Computed values

Tb4Pt3Zn (Pmm2), (001) surface by RPBE -> RPBE adsorption energy of O -1.91 eV, RPBE adsorption energy of CO -1.21 eV, RPBE adsorption energy of O relative to that of CO -0.698 eV
(010)-oriented CeFe₆Ga₆ surface (Immm, No. 71) by RPBE -> RPBE adsorption energy of O -0.85 eV
NdZnGe (P63/mmc), (10-14) surface by RPBE -> RPBE adsorption energy of O -1.89 eV, RPBE adsorption energy of CO -0.87 eV, RPBE adsorption energy of O relative to that of CO -1.02 eV
GdNi5 (P6/mmm), (0001) surface, slab: large by RPBE -> RPBE adsorption energy of O -0.691 eV
(110)-oriented quaternary Heusler MnCoNiSn surface by RPBE -> RPBE adsorption energy of O -0.083 eV
ZrTaN (P4/nmm), (001) surface by RPBE -> RPBE adsorption energy of O -0.01 eV
(001)-oriented Pd₅AuTe surface (P4/mmm, No. 123) by RPBE -> RPBE adsorption energy of O 1.915 eV, RPBE adsorption energy of OOH 4.23 eV, RPBE adsorption energy of O relative to that of OOH -2.31 eV
(112̄0)-oriented Y₂Pt₃Cu surface (P6₃/mmc, No. 194), slab: large by RPBE -> RPBE adsorption energy of O -1.18 eV
Zr3Cu3Sn3H2 (P-62m), (30-32) surface by RPBE -> RPBE adsorption energy of O -1.15 eV
(001)-oriented TaPd surface (P4/nmm, No. 129) by RPBE -> RPBE adsorption energy of O -0.31 eV
Fe4Ni5 (I4/mmm), (109) surface, slab: large by RPBE -> RPBE adsorption energy of O -0.334 eV
Cu5Zn8 (I-43m), (110) surface by RPBE (remark: relaxed again to a volume 9% larger than its try's) -> RPBE adsorption energy of O 0.41 eV
(121)-oriented CoIr₄ surface (I4/m, No. 87) by RPBE -> RPBE adsorption energy of O 0.59 eV, RPBE adsorption energy of CO -1.85 eV, RPBE adsorption energy of O relative to that of CO 2.44 eV
melonite (NiTe₂), (0001) slab by RPBE -> RPBE adsorption energy of O 1.854 eV, RPBE adsorption energy of OOH 4.28 eV, RPBE adsorption energy of O relative to that of OOH -2.42 eV
(110)-oriented Mo₃Co₂N surface (P4₁32, No. 213) by RPBE -> RPBE adsorption energy of O -1.12 eV, RPBE adsorption energy of C 1.00 eV, DFT-RPBE ΔΔE_ads(C − O) 2.12 eV
(112)-oriented TiTa₄W₃ surface (Pmmm, No. 47), slab: large by RPBE -> RPBE adsorption energy of O -2.412 eV